Calculated properties

OsSi2 in C2/m
functional: DFT (r2SCAN)
modulus of rigidity: 148 GPa
Young's modulus: 363 GPa

Lu(OH)2Cl in P21/m, monoclinic
functional: hybrid DFT (HSE06)
calculated band gap Eg: 6.4 eV

barium silicide Ba2Si in Pnma, orthorhombic
functional: hybrid DFT (HSE06)
calculated band gap Eg: 0.3 eV

Cs2PdI2Br4 in I4/mmm
functional: r2SCAN+rVV10
electron effective mass m*: 0.19 m_e

GaGe2Te in P-3m1, trigonal
functional: r2SCAN+D4
density: 5.37 g/cc
decomposition energy (negative if stable): 0 meV atom⁻¹

NaSH in R3m, rhombohedral
functional: HSE06+D3
calculated band gap Eg: 4.6 eV

Zr4CN3 in R-3m
functional: DFT (r2SCAN)
E_form: -1.7 eV atom⁻¹

sodium lithium beryllium fluoride NaLiBe2F6 in C2/c, monoclinic, gap: G0W0
functional: the Bethe-Salpeter equation (on r2SCAN's bands, from G0W0's gap)
calculated optical gap (first bright exciton, based on the G₀W₀ band gap): 11.46 eV

RbCu4PoS2 in P4/mmm, tetragonal
functional: DFT (r2SCAN)
E_form: -0.4 eV atom⁻¹

lithium cadmium zinc phosphide Li2CdZnP2 in R3m, rhombohedral
functional: at 0 K, r2SCAN
maximum rij^S: 6.27 pm/V
maximum n³r (clamped): 168.7 pm/V
maximum clamped electro-optic figure of merit n³r/ε (ε along the field): 10.63 pm/V

NbOClF in C2, monoclinic
functional: r2SCAN+rVV10 with independent particles and HSE06's gap, at long wavelengths
IPA birefringence Δn(0) in the static limit: 0.423
independent-particle refractive index in the long-wavelength limit: 2.14

MgZnAl in Amm2
functional: DFT (r2SCAN)
density: 3.76 g/cc
decomposition energy (negative if stable): 11 meV atom⁻¹
cohesive energy of the solid: 2.34 eV atom⁻¹
total density of states (TDOS) at EF: 0.34 per eV per atom

rock-salt GeTe
functional: r2SCAN+D4
E_form: 0.0 eV atom⁻¹
lab value: GeTe (R3m): formation enthalpy = -7.8 kcal/mol (298 K)

intermetallic Yb2TlPb2 in Cmmm, orthorhombic
functional: DFT-PBEsol
mean linear thermal expansion coefficient at 300 K (full QHA, PBEsol): 26.2 ppm/K
PBEsol thermal expansion mode cancellation ratio −α_neg/α_pos at 300 K: 0.0 %
PBEsol product Bα_L² of the 0 K bulk modulus and the squared mean linear expansivity at 300 K: 22.2 J/(m³ K²)

Zr3GeO8 in P-43m, cubic
functional: r2SCAN, of the electrons alone, at long wavelengths
refractive index n: 2.201
n_max − n_min: 0.000

rosiaite (PbSb2O6)
functional: hybrid DFT (HSE06)
total magnetic moment per atom: 0.0 Bohr magnetons per atom

Nb12AlGe2Te in Fm-3, cubic
functional: DFT-PBEsol
modulus of rigidity: 68 GPa
Young's modulus: 181 GPa

TaMoSe2S2 in P-6m2, hexagonal
functional: DFT (r2SCAN)
photon-energy span of the optically clear window above the lowest-lying plasmon mode: 0.10 eV
width of the photon-energy interval showing hyperbolic behaviour: 0.32 eV
C* (CIE L*C*h): 5
CIELAB lightness: 66
a* (CIE 1976 L*a*b*): -4
yellowness (b*): -3

cesium calcium tin oxide Cs2CaSnO4 in P21/m, monoclinic
functional: DFT (r2SCAN)
decomposition energy (negative if stable): 32 meV atom⁻¹

SbTe in Fm-3m
functional: r2SCAN+rVV10
volume per atom: 31 Å^3/atom

Zr3Nb2Si3B in P63/mcm, hexagonal
functional: DFT (r2SCAN)
density: 6.28 g/cc
cohesive energy of the solid: 6.46 eV atom⁻¹
total density of states (TDOS) at EF: 0.292 per eV per atom

Pd5InP in P4/mmm
functional: DFT-PBEsol
E_form: -0.6 eV atom⁻¹

magnesium aluminum boride Mg2AlB6 in P6/mmm, hexagonal
functional: linear response in r2SCAN
electron-phonon mass enhancement parameter λ: 0.42

CsLi(NH2)2 in P6222, hexagonal
functional: r2SCAN+rVV10
bulk modulus: 24 GPa
modulus of rigidity: 10 GPa
Young's modulus: 27 GPa